Computed values

* Ti substituting for Ni at the coincidence interface of Si-terminated NiSi2(111) with O-terminated α-quartz SiO2(0001), one solute atom per 0.88 nm², matched at 7:4 surface cells, rotated by 19.1°, SiO2 strained by 2.4% and 2.4%: RPBE (remark: not checked against measurements; an idealized interface, with no sites tried inside the SiO2; the partner has distorted; the two sides sheared, so it depends on the coverage) segregation energy from its most stable form, off the lattice sites beside an empty Ni site, in bulk NiSi2 (negative if bound) (most stable site) -1.41 eV